First-principles data

Task: estimate the RPBE ΔSCF on r2SCAN+rVV10 geometries result for a C atom (in C5H9O2; bonded to 3 H and C; one of 3 alike) of reacted tBuCOOH (split into C5H9O2 (on Ti) and H (on Ti)) on bare TiN(100) surface (adsorbed at an areal density of 0.86/nm²) (remark: not checked against measurements; other products may be lower; the hole is probably overscreened in this small cell; a charge-transfer final state, so the main line may lie higher).
Answer: core-level C 1s binding-energy shift (relative to C bonded to 3 H and C in gaseous tBuCOOH, a mean over 3 such atoms, after adding the adsorbate-free surface's work function) -2.20 eV

Task: estimate the PBEsol ΔSCF on r2SCAN+rVV10 geometries result for a C atom (bonded to 3 H and C; 0.4 Å below the adsorbate-free surface's top heavy atom; one of 2 alike) of intact adsorbed AlEt3 on dried amorphous SiO$_{2}$ substrate with exposed, strained silicon sites and 1.4 × 10¹⁴ free OH groups per cm² (adsorbed at an areal density of 0.69/nm²) (remark: not checked against measurements; one small patch, and a learned potential made the glass; the surface is metastable, as it has a lower form; at best metastable, as a reacted form is lower).
Answer: C 1s BE shift from gas-phase Et3Al (reference atom: C bonded to 3 H and C) -0.83 eV

Task: estimate the r2SCAN ΔSCF on r2SCAN+rVV10 geometries result for a C atom (in C2H3O2; bonded to 3 H and C) of reacted acetic acid (split into C2H3O2 (on Al) and H (on O)) on bare amorphous Al2O3 (coverage 0.90 per nm²) (remark: not checked against measurements; one small patch, and a learned potential made the glass; other products may be lower).
Answer: C 1s core-level shift (CLS) from the line of C with bonds to 3 H and to C in gas-phase AcOH -0.53 eV, C 1s chemical shift in the initial-state approximation, referenced to carbon bonded to 3 H and one C in the free AcOH molecule 0.19 eV and final-state contribution to the C 1s core-level shift relative to C bonded to 3 H and C in gas-phase AcOH -0.72 eV

Q: What does PBEsol ΔSCF on r2SCAN+rVV10 geometries give for a C atom (in CHO2; bonded to H and 2 O) of reacted HCOOH (split into CHO2 (on Hf) and H (on O)) on clean monoclinic HfO$_{2}$(001) surface (adsorbed at an areal density of 0.95/nm²) (remark: not checked against measurements; the surface is metastable, as it has a lower form; other products may be lower; less sure, as electrons probably drifted into a level that the hole pulls down)?
A: The E$_{B}$(C 1s) − E$_{B}$(C 1s of gaseous HCOOH, site bonded to H and 2 O) is -1.01 eV.

Task: estimate the r2SCAN ΔSCF on r2SCAN+rVV10 geometries result for a C atom (bonded to 2 H, N and C; C-N 1.49 Å, C-C 1.52 Å; one of 2 alike) of intact adsorbed SiH2(NEt2)2 on Ru(0001), with a quarter layer of O in hcp hollows (2×2) (coverage 0.57 per nm²) (remark: not checked against measurements; partly dissociated, with a bond stretched by over 18%; at best metastable, as a reacted form is lower; a bond of the surface opens).
Answer: core-level C 1s binding-energy shift (relative to C bonded to 2 H, N and C in gaseous SiH2(NEt2)2, after adding the adsorbate-free surface's work function) -0.14 eV, initial-state part of the C 1s shift (relative to C bonded to 2 H, N and C in gaseous SiH2(NEt2)2, after adding the adsorbate-free surface's work function) 1.78 eV and final-state (screening) part of the C 1s shift (relative to C bonded to 2 H, N and C in gaseous SiH2(NEt2)2, after adding the adsorbate-free surface's work function) -1.92 eV

Task: estimate the r2SCAN ΔSCF on r2SCAN+rVV10 geometries result for a C atom (bonded to 3 H and C) of intact adsorbed EtNH2 on bare Si(100) in the p(2×2) buckled-dimer reconstruction (adsorbed at an areal density of 0.85/nm²) (remark: not checked against measurements).
Answer: core-level C 1s binding-energy shift (relative to C bonded to 3 H and C in gaseous EtNH2) 0.27 eV, initial-state part of the C 1s shift (relative to C bonded to 3 H and C in gaseous EtNH2) 1.84 eV and final-state (screening) part of the C 1s shift (relative to C bonded to 3 H and C in gaseous EtNH2) -1.57 eV

Task: estimate the RPBE ΔSCF on r2SCAN+rVV10 geometries result for a C atom (in C3NiO3; bonded to O and Ni, and to Ir of the surface; one of 2 alike) of the adsorbed product of the step Ni(CO)4 → Ni(CO)3* + CO* on Ir(111) (clean surface) (adsorbed at an areal density of 0.98/nm²) (remark: not checked against measurements; the product may have lower forms).
Answer: C 1s CLS with the bare substrate's work function added, vs. gaseous Ni(CO)$_{4}$ (C site bonded to O and Ni) -2.60 eV

Q: What does PBEsol ΔSCF on r2SCAN+rVV10 geometries give for a C atom (in C4H10AlO; bonded to 3 H and C; one of 2 alike) of the adsorbed product of the step O-H* + AlMe2(OiPr) → O-AlMe(OiPr)* + CH4 on amorphous Ta2O5 with 4.7 OH per nm² (coverage 0.79 per nm²) (remark: not checked against measurements; one small patch, and a learned potential made the glass; the surface is metastable, as it has a lower form; the product may have lower forms)?
A: The carbon 1s core-electron binding energy shift (ΔCEBE) relative to C bonded to 3 H and one C in gaseous (CH3)2AlOCH(CH3)2 is -0.99 eV.

Task: estimate the HSE06 ΔSCF on r2SCAN+rVV10 geometries result for a C atom (bonded to H and 2 C, and to Ga of the surface) of intact adsorbed acetylacetone (enol) on pristine β-Ga$_{2}$O$_{3}$(010) (adsorbed at an areal density of 0.73/nm²) (remark: not checked against measurements; the surface is metastable, as it has a lower form; at best metastable, as a reacted form is lower; a bond of the surface opens).
Answer: chemical shift ΔE$_{b}$ of the C 1s photoelectron line, taking C attached to H and 2 other C in gaseous acetylacetone as zero -0.14 eV

Task: estimate the r2SCAN ΔSCF on r2SCAN+rVV10 geometries result for a C atom (bonded to 2 F, and to 3 Mo of the surface) of intact adsorbed CF2 on bare Mo(110) (coverage 0.89 per nm²) (remark: not checked against measurements; at best metastable, as a reacted form is lower).
Answer: E$_{B}$(C 1s) + Φ(adsorbate-free surface) − E$_{B}$(C 1s of C bonded to 2 F in gas-phase CF$_{2}$) -6.96 eV, carbon 1s chemical shift (initial-state part, relative to carbon bonded to 2 F in CF$_{2}$ vapour, after adding the work function of the surface without adsorbates) -0.91 eV and final-state (FS) term of the C 1s CLS (ref. C bound to 2 F in CF$_{2}$ gas, adsorbate-free surface WF added) -6.05 eV

Q: What does PBEsol ΔSCF on r2SCAN+rVV10 geometries give for a C atom (in C4CoO4; bonded to O and Co, and to Co of the surface) of reacted Co2(CO)8 (split into 2 × C4CoO4 (on Co and Si)) on Si-terminated bare CoSi$_{2}$(111) surface (outermost trilayer Si-Co-Si) (adsorbed at an areal density of 0.91/nm²) (remark: not checked against measurements; other products may be lower)?
A: The core-level C 1s binding-energy shift (relative to C bonded to O and Co in gaseous Co2(CO)8, a mean over 6 such atoms, after adding the adsorbate-free surface's work function) is -2.70 eV.

Task: estimate the HSE06 ΔSCF on r2SCAN+rVV10 geometries result for a C atom (in C2H5Zn; bonded to 2 H, C and Zn) of the adsorbed product of the step S-H* + ZnEt2 → S-ZnEt* + C2H6 on Ge(100)-(2×1), with one SH and one H on each dimer, and every SH on the same side of the row (coverage 0.78 per nm²) (remark: not checked against measurements; the product may have lower forms).
Answer: core-level C 1s binding-energy shift relative to C bonded to 2 H, C and Zn in gaseous ZnEt2 -1.08 eV

Task: estimate the r2SCAN ΔSCF on r2SCAN+rVV10 geometries result for a C atom (bonded to 2 C and O) of intact adsorbed acetylacetone (enol) on clean p(2×2)-reconstructed Si$_{0.5}$Ge$_{0.5}$(100) surface with asymmetric dimers (adsorbed at an areal density of 0.82/nm²) (remark: not checked against measurements; one random arrangement of the alloy; less sure, as electrons probably drifted into a level that the hole pulls down).
Answer: C 1s BE relative to C coordinated to O and 2 C in acetylacetone vapor (1.31, 1.38 and 1.49 Å from the adjacent heavy atoms) -2.00 eV and final-state (screening) part of the C 1s shift (relative to C bonded to O and 2 C in gaseous Hacac, 1.31, 1.38 and 1.49 Å from its heavy neighbours) -2.00 eV

Task: estimate the HSE06 ΔSCF on r2SCAN+rVV10 geometries result for a C atom (in C2H6N; bonded to 3 H and N; C-N 1.43 Å) of reacted Zr(NMe2)4 (split into C6H18N3Zr (on O and Zr) and C2H6N (on Zr)) on clean monoclinic ZrO$_{2}$($\bar{1}$11) surface (adsorbed at an areal density of 0.75/nm²) (remark: not checked against measurements; other products may be lower).
Answer: ΔBE C 1s vs. isolated Zr(NMe2)4 molecule (C bonded to 3 H and N, 8-atom average) -0.55 eV

Task: estimate the PBEsol ΔSCF on r2SCAN geometries result for a substitutional Ni impurity (Ni$_{\mathrm{C}}$) in C [#227] (charge +2, atom: C with 3 C at 1.50 Å and 1 Ni at 1.77 Å, 1.8 Å from the defect) (remark: such values missed their lab check; one k-point can split like atoms by about 0.3 eV; less sure, as charge may have moved towards the hole).
Answer: C 1s BE shift vs. pristine crystal 1.20 eV

Task: estimate the HSE06 ΔSCF on r2SCAN geometries result for Al substituting for Si neighboring a C monovacancy (Al$_{\mathrm{Si}}$–V$_{\mathrm{C}}$) in 4H-SiC [#186] (4H polytype, charge -1, on the C site with 4 Si at 1.88 to 1.90 Å and the Si site with 4 C at 1.88 to 1.89 Å, atom: C with 3 Si at 1.84 to 1.86 Å and 1 Al at 1.97 Å, 2.0 Å from the defect) (remark: such values missed their lab check; the ground state's spin is unsure).
Answer: C 1s core-level shift relative to the same site in the perfect crystal -0.99 eV and C 1s core-level binding energy shift relative to the average over C sites in the perfect crystal -1.02 eV

Task: estimate the PBEsol ΔSCF on r2SCAN+rVV10 geometries result for a C atom (in C5H7O2; bonded to O and 2 C; one of 2 alike) of reacted acetylacetone (enol) (split into C5H7O2 (on La) and H (on O)) on (0001) face of hexagonal-phase La$_{2}$O$_{3}$ after hydroxylation, with OH at an areal density of 10.0 nm⁻² (adsorbed at an areal density of 0.83/nm²) (remark: not checked against measurements; one of several forms of this termination; the surface is metastable, as it has a lower form; other products may be lower; a little less sure, as it converged slowly).
Answer: ΔBE of C 1s with respect to C bonded to O and 2 C in isolated acetylacetone (C-O 1.25 Å, C-C 1.43 to 1.50 Å) -2.02 eV

Task: estimate the r2SCAN ΔSCF on r2SCAN+rVV10 geometries result for a C atom (in C6H14N; bonded to H, N and 2 C; C-N 1.51 Å, C-C 1.53 Å) of the adsorbed product of the step SiH3(NiPr2) → SiH3* + NiPr2* on W(110) slab with a p(2×1) array of O adatoms in threefold-coordinated hollows (½ monolayer) (adsorbed at an areal density of 0.88/nm²) (remark: not checked against measurements; the product may have lower forms).
Answer: core-level C 1s binding-energy shift (relative to C bonded to H, N and 2 C in gaseous SiH3(NiPr2), after adding the adsorbate-free surface's work function) -1.33 eV, initial-state part of the C 1s shift (relative to C bonded to H, N and 2 C in gaseous SiH3(NiPr2), after adding the adsorbate-free surface's work function) 0.94 eV and final-state (screening) part of the C 1s shift (relative to C bonded to H, N and 2 C in gaseous SiH3(NiPr2), after adding the adsorbate-free surface's work function) -2.27 eV

Q: What does PBEsol ΔSCF on r2SCAN+rVV10 geometries give for a C atom (in CH3; bonded to 3 H, and to Mg of the surface) of the adsorbed product of the step AlMe3 → AlMe2* + Me* on bare MgO(100) (coverage 0.71 per nm²) (remark: not checked against measurements; the product may have lower forms)?
A: The C 1s binding energy shift relative to C bonded to 3 H and Al in gas-phase trimethylaluminum is -3.48 eV.

Q: What does r2SCAN ΔSCF on r2SCAN+rVV10 geometries give for a C atom (in C2H5Zn; bonded to 2 H, C and Zn) of the adsorbed product of the step O-H* + ZnEt2 → O-ZnEt* + C2H6 on GaN(0001), with OH on three in four of the top Ga atoms and H2O on the rest (coverage 0.95 per nm²) (remark: not checked against measurements; the slab has an unscreened polarization field; the surface is metastable, as it has a lower form; the product may have lower forms)?
A: The core-level C 1s binding-energy shift relative to C bonded to 2 H, C and Zn in gaseous ZnEt2 is -1.47 eV, the ΔE$_{IS}$(C 1s) relative to C bonded to 2 H, C and Zn in ZnEt2 gas is -0.49 eV and the final-state (screening) part of the C 1s shift (relative to C bonded to 2 H, C and Zn in gaseous ZnEt2) is -0.98 eV.

Q: What does PBEsol ΔSCF on r2SCAN+rVV10 geometries give for a C atom (in C2H3O2; bonded to 3 H and C) of reacted acetic acid (split into C2H3O2 (on Ti) and H (on O)) on bare rutile TiO2(110) (coverage 0.87 per nm²) (remark: not checked against measurements; other products may be lower)?
A: The C 1s core-level shift (CLS) from the line of C with bonds to 3 H and to C in gas-phase AcOH is -0.41 eV.

Task: estimate the r2SCAN ΔSCF on r2SCAN+rVV10 geometries result for a C atom (bonded to H and 2 C, and to 2 Ta of the surface) of intact adsorbed hexafluoroacetylacetone (enol) on Ta(110) (clean surface) (adsorbed at an areal density of 0.81/nm²) (remark: not checked against measurements).
Answer: core-level C 1s binding-energy shift (relative to C bonded to H and 2 C in gaseous Hhfac, after adding the adsorbate-free surface's work function) -2.48 eV, initial-state part of the C 1s shift (relative to C bonded to H and 2 C in gaseous Hhfac, after adding the adsorbate-free surface's work function) 0.49 eV and final-state (screening) part of the C 1s shift (relative to C bonded to H and 2 C in gaseous Hhfac, after adding the adsorbate-free surface's work function) -2.97 eV

Task: estimate the RPBE ΔSCF on r2SCAN+rVV10 geometries result for a C atom (bonded to 3 C, and to Pd of the surface) of intact adsorbed Ru(EtCp)2 on Pd(111) (clean surface) (adsorbed at an areal density of 0.95/nm²) (remark: not checked against measurements; partly dissociated, with a bond stretched by over 18%).
Answer: core-level C 1s binding-energy shift (relative to C bonded to 3 C and Ru in gaseous Ru(EtCp)2, after adding the adsorbate-free surface's work function) -0.78 eV

Q: What does PBEsol ΔSCF on r2SCAN+rVV10 geometries give for a C atom (in C6H18HfN3; bonded to 3 H and N; C-N 1.45 Å) of reacted HfCp(NMe2)3 (split into C6H18HfN3 (on Si and Ti) and C5H5 (on Ti)) on bare C54-TiSi2(001) (coverage 0.64 per nm²) (remark: not checked against measurements; the thin slab distorts; the surface is metastable, as it has a lower form; other products may be lower; the hole is probably overscreened in this small cell; a charge-transfer final state, so the main line may lie higher)?
A: The ΔBE(C 1s) vs. C bonded to 3 H and N in HfCp(NMe2)3(g) (adsorbate-free surface work function added) is -0.64 eV.